First-principles data

| crystal | space group | case | expt. | functional | remark | ω_max(Γ) [cm^-1] |
|---|---|---|---|---|---|---|
| IrLiS2 | R-3m | - | - | r2SCAN meta-GGA | without LO-TO splitting | 342 |
| β′-molybdenum trioxide | P21/c | +1% (001) biaxial strain | unstrained MoO3 (α, orthorhombic, Pnma): highest zone-centre phonon = 995 cm⁻¹ (powder, Raman-active modes only, Raman scattering) | r2SCAN meta-GGA | without LO-TO splitting | 1030 |
| InSiS3 | P-31m | +1% (0001) biaxial strain | - | vdW-DF3-opt2 | without LO-TO splitting | 563 |
| ordered Mg0.25Cd0.75Se0.25Te0.75 | R3m | applied [11-20]–[0001] shear of +3.6% | - | HSE06 hybrid DFT | without LO-TO splitting | 256 |
| Ga2InP3 | Cmc21 | +1.2% (100) biaxial strain | - | DFT (PBEsol) | without LO-TO splitting | 369 |
| ordered InP0.8Sb0.2 | I-4m2 | -3% (001) biaxial strain | - | PET-OMAD-S (machine-learned potential) | without LO-TO splitting | 332 |
| indium(I) selenide | P-3m1 | - | - | DFT-LDA | without LO-TO splitting | 138 |
| cubic double perovskite strontium aluminum niobate | - | - | - | HSE06 hybrid DFT | without LO-TO splitting | 862 |
| Al3CuNi2 | Cmmm | at 20 GPa | - | DFT (PBEsol) | without LO-TO splitting | 410 |
| InSc3O | Pm-3m | - | - | vdW-DF3-opt2 | without LO-TO splitting | 467 |
| ordered Cd0.5Zn0.5Se0.75Te0.25 | C2 | - | - | MACE-MPA-0 (machine-learned potential) | without LO-TO splitting | 189 |
| NiPdCaP2 | I-4m2 | +2.4% axial strain in the [001] direction | - | PET-OMat-S (machine-learned potential) | without LO-TO splitting | 357 |
| IrAgK2Cl6 | P-3m1 | -0.5% axial strain in the [1-100] direction | - | MACE-MPA-0 (machine-learned potential) | without LO-TO splitting | 300 |
| NbCsNa2O4 | I-42m | in the Na2TlNbO4 lattice | - | r2SCAN+D3(BJ) | without LO-TO splitting | 829 |
| BiTe3 | P4/mmm | - | - | N12 | without LO-TO splitting | 131 |
| HfCu2BaTe4 | I222 | - | - | PET-OMAD-S (machine-learned potential) | without LO-TO splitting | 240 |